When a surface W atom (bonded to H and 10 W, and to C of the adsorbate; 0.1 Å above the adsorbate-free surface's top heavy atom) beside intact adsorbed SiMe3(NHSiMe3) on pristine W(110) (at a coverage of 0.88/nm²) is calculated with PBEsol ΔSCF on r2SCAN+rVV10 geometries (remark: its lab check passed, but had no case like this; at best metastable, as a reacted form is lower), the W 4f7/2 binding energy (referenced to the Fermi level, calibrated to one measured line) is 31.25 eV and the W 4f7/2 core-level shift with respect to the substrate line is -0.15 eV.
We ran ωB97M-V/C-PCM//B3LYP-D4 with no outer waters on the aqueous half-reaction [RuO2F2(OH)]⁻ + H2O + 2 H⁺ + 2 e⁻ ⇌ [RuF2(OH)3(H2O)]⁻ (remark: the same calculation in ωB97M-V/SMD missed its lab check) and found that its standard redox potential (vs. SHE) is 1.20 V.
We ran HSE06 hybrid DFT on vanadium on B's site in free-standing monolayer h-BN and found that its charge state with the lowest formation energy at midgap E$_{F}$ is 0.00 e, its largest stable q (signed) is 1 e and its most negative stable charge state is -1 e.
We ran B3LYP-D4/C-PCM on the intermediate in the aqueous cleavage of the Si-O bond of Si(OH)3-OZr(OH)3 (a cluster model of a silicate of Zr) by water (3 further explicit waters, in pure water, associative path; at this point: adduct) and found that its Si-O bond distance (bond to the leaving group) is 1.868 Å.